Simulation summary

## O vacancy in a stack of monoclinic HfO2(010) sandwiched between Mo(110) electrodes, within the monoclinic HfO2 layer, d = 6.7 Å from the electrode's outermost plane, interface 1, 4 Hf neighbours, 9.4×10¹³ cm^-2
LAK results
remark: one site in one model; not checked against measurements
defect formation energy, EF set by the metal electrode, μ from the total energy of the O2 molecule: 6.69 eV
energy to transfer this site's O into an inner interstitial site of the electrode (negative if energetically favourable): 6.08 eV
interface segregation energy of O from this site, nearer interface (negative if favourable): 2.05 eV